Computed values

formula & space group & method & calculated direct band gap [eV] & experimental value \\
\hline
ferroelectric LiNbO3 & R3c & r2SCAN & 4.001 & smallest direct gap = 4.3 eV (single crystal, 298 K, direct transition) \\